At the DFT-PBEsol level, ZrTiNi2Cu2In2 (P-4m2) (on the lattice of ZrTiPd2Cu2In2) shows a lowest optical phonon frequency at Γ (imaginary shown as negative) of 26.09 cm⁻¹. At the hybrid DFT (HSE06) level, LuRu3B (Pm-3m) shows a lowest optical phonon frequency at Γ (imaginary shown as negative) of 113.4 cm⁻¹. According to BEEF-vdW, Na$_2$RbP (R$\bar{3}$m) has a lowest optical phonon frequency at Γ (imaginary shown as negative) of 50.53 cm⁻¹. According to DFT-PBEsol, CdBeO$_2$ (I$\bar{4}$2d) has a lowest optical phonon frequency at Γ (imaginary shown as negative) of 118.7 cm⁻¹, an ε$_∞$ (isotropic average) of 4.758, an isotropically averaged refractive index n(λ → ∞) of 2.181 and a Δn (n$_e$ − n$_o$) of -0.021. According to CHGNet 0.3.0 (machine-learned potential), GaVO$_3$ (R$\bar{3}$) has a lowest optical phonon frequency at Γ (imaginary shown as negative) of 131.1 cm⁻¹. According to DFT (r2SCAN), Co2NiSi3P6 (C2) (-1.2% biaxial strain in the (010) plane) has a lowest optical phonon frequency at Γ (imaginary shown as negative) of 71.04 cm⁻¹. According to DFT-PBEsol, MnP-type VS ((001) plane strained biaxially by +0.5%) has a lowest optical phonon frequency at Γ (imaginary shown as negative) of 123.1 cm⁻¹. According to r2SCAN+D3(BJ)-ATM, Zr2TiS3H3I3 (Cm) has a lowest optical phonon frequency at Γ (imaginary shown as negative) of 100.9 cm⁻¹, an ε$_∞$ (isotropic average) of 8.645 and an isotropically averaged refractive index n(λ → ∞) of 2.940. According to PET-OMAD-S (machine-learned potential), W2N (P63/mmc) has a lowest optical phonon frequency at Γ (imaginary shown as negative) of 89.93 cm⁻¹. According to DFT-PBEsol, Co$_4$Zr$_3$Ge$_4$ (Immm) ((001) plane strained biaxially by -2.4%) has a lowest optical phonon frequency at Γ (imaginary shown as negative) of 104.2 cm⁻¹. At the DFT-PBEsol level, Sn3Ge8Si (P3m1) shows a lowest optical phonon frequency at Γ (imaginary shown as negative) of 31.62 cm⁻¹. At the DFT (r2SCAN) level, K$_2$TeBr$_4$I$_2$ (I4/m) ((001) plane strained biaxially by -1.5%) shows a lowest optical phonon frequency at Γ (imaginary shown as negative) of 18.68 cm⁻¹, an ε$_∞$ (isotropic average) of 4.200, an isotropically averaged refractive index n(λ → ∞) of 2.049 and a Δn (n$_e$ − n$_o$) of 0.176.